crystal & symmetry & case & method & remark & result \\
\hline
corundum-type In2O3 & R-3c & - & SevenNet-0 (machine-learned potential) & - & minimum optical phonon frequency ω_min at the Γ point (imaginary modes negative) 114.1 1/cm \\
NbNiSi4 & No. 166 & - & PET-OMat-S (machine-learned potential) & - & minimum optical phonon frequency ω_min at the Γ point (imaginary modes negative) 133.3 1/cm \\
TiW & Cmmm & +3% biaxial strain in the (010) plane & PET-OMAD-S (machine-learned potential) & - & minimum optical phonon frequency ω_min at the Γ point (imaginary modes negative) 120.0 1/cm \\
W3Re & Immm & +3% uniaxial strain along [001] & MACE-MPA-0 (machine-learned potential) & - & minimum optical phonon frequency ω_min at the Γ point (imaginary modes negative) 92.60 1/cm \\
wurtzite AlAs & P63mc & -2% biaxial strain in the (10-10) plane & AM05 & - & minimum optical phonon frequency ω_min at the Γ point (imaginary modes negative) 63.22 1/cm \\
cubic BaMoO3 & - & - & PBE & - & minimum optical phonon frequency ω_min at the Γ point (imaginary modes negative) 131.7 1/cm \\
hexagonal-diamond Ge & P63/mmc & -0.75% uniaxial strain along [11-20] & Tersoff (force field) & - & minimum optical phonon frequency ω_min at the Γ point (imaginary modes negative) 111.3 1/cm \\
Sc2InGa3N6 & No. 8 & - & MACE-MPA-0 (machine-learned potential) & - & minimum optical phonon frequency ω_min at the Γ point (imaginary modes negative) -111.2 1/cm \\
Lu8O8STe3 & No. 123 & - & MACE-MPA-0 (machine-learned potential) & - & minimum optical phonon frequency ω_min at the Γ point (imaginary modes negative) -94.00 1/cm \\
Sc2GaAlN4 & No. 12 & - & PET-OMat-S (machine-learned potential) & - & minimum optical phonon frequency ω_min at the Γ point (imaginary modes negative) 133.9 1/cm \\
SnWO5 & No. 31 & - & MACE-MPA-0 (machine-learned potential) & - & minimum optical phonon frequency ω_min at the Γ point (imaginary modes negative) 31.05 1/cm \\
Hg3SSeTe & No. 44 & - & Stillinger-Weber (force field) & - & minimum optical phonon frequency ω_min at the Γ point (imaginary modes negative) 49.52 1/cm \\
Zr2GeSiO8 & No. 82 & - & PBEsol & - & minimum optical phonon frequency ω_min at the Γ point (imaginary modes negative) 159.3 1/cm; average ε_∞ 4.758; static refractive index n(0) averaged over directions 2.181; n_e − n_o -0.037 \\
LiBiO3 & No. 148 & lattice fixed to that of LiNbO3 & vdW-DF-cx & - & minimum optical phonon frequency ω_min at the Γ point (imaginary modes negative) 93.00 1/cm \\
MgSiN2 & P3m1 & at 12 GPa & SevenNet-0+D3(BJ) (machine-learned potential) & - & minimum optical phonon frequency ω_min at the Γ point (imaginary modes negative) 174.2 1/cm \\
PdCoSi & No. 189 & - & PET-OMat-S (machine-learned potential) & - & minimum optical phonon frequency ω_min at the Γ point (imaginary modes negative) 104.5 1/cm \\
YIn2AlO6 & No. 146 & lattice fixed to that of ScIn2AlO6 & SevenNet-l3i5 (machine-learned potential) & - & minimum optical phonon frequency ω_min at the Γ point (imaginary modes negative) 141.0 1/cm \\
NaMgBO3 & No. 15 & [100] axis strained uniaxially by -1% & PBE & - & minimum optical phonon frequency ω_min at the Γ point (imaginary modes negative) 61.14 1/cm; average ε_∞ 2.709; static refractive index n(0) averaged over directions 1.646 \\
ZnGeN2 & No. 160 & +1.6% biaxial (0001) strain at constant perpendicular cell length & PBEsol & - & minimum optical phonon frequency ω_min at the Γ point (imaginary modes negative) 123.0 1/cm \\
Ga2PAs & No. 115 & biaxially strained by +0.5% in the (100) plane & PBEsol & - & minimum optical phonon frequency ω_min at the Γ point (imaginary modes negative) 68.65 1/cm \\
GaAlAsSb & Pmm2 & -3% biaxial strain in the (001) plane & PBE & - & minimum optical phonon frequency ω_min at the Γ point (imaginary modes negative) 63.57 1/cm \\
RePdAgIn & F-43m & at 4 GPa & PBEsol & - & minimum optical phonon frequency ω_min at the Γ point (imaginary modes negative) 112.3 1/cm \\
LaF3 & No. 164 & pressure: 12 GPa & PET-OMat-S+D3(BJ) (machine-learned potential) & - & minimum optical phonon frequency ω_min at the Γ point (imaginary modes negative) 53.35 1/cm \\
L12 Pt3Zn & Pm-3m & - & PET-OMat-S (machine-learned potential) & - & minimum optical phonon frequency ω_min at the Γ point (imaginary modes negative) 91.07 1/cm \\
LaB2 & No. 139 & - & r2SCAN & - & minimum optical phonon frequency ω_min at the Γ point (imaginary modes negative) 124.2 1/cm \\
Cu2H2OS & No. 6 & - & MACE-MPA-0 (machine-learned potential) & - & minimum optical phonon frequency ω_min at the Γ point (imaginary modes negative) 85.93 1/cm \\
ZrTiO4 & No. 13 & - & PBE & - & minimum optical phonon frequency ω_min at the Γ point (imaginary modes negative) 114.1 1/cm \\
Mn2Au & No. 139 & - & PBEsol & not the ground state & minimum optical phonon frequency ω_min at the Γ point (imaginary modes negative) 117.8 1/cm \\
MgHfAgTl & No. 216 & - & PBEsol & - & minimum optical phonon frequency ω_min at the Γ point (imaginary modes negative) 98.30 1/cm \\
Cd2AsBr & P3m1 & +0.5% biaxial strain in the (0001) plane & PBE & - & minimum optical phonon frequency ω_min at the Γ point (imaginary modes negative) 27.93 1/cm \\
ZrCu2Au & No. 225 & - & PBEsol & - & minimum optical phonon frequency ω_min at the Γ point (imaginary modes negative) 133.8 1/cm \\
SiGe & P3m1 & +1.5% biaxial strain in the (0001) plane & Tersoff (force field) & - & minimum optical phonon frequency ω_min at the Γ point (imaginary modes negative) 98.11 1/cm \\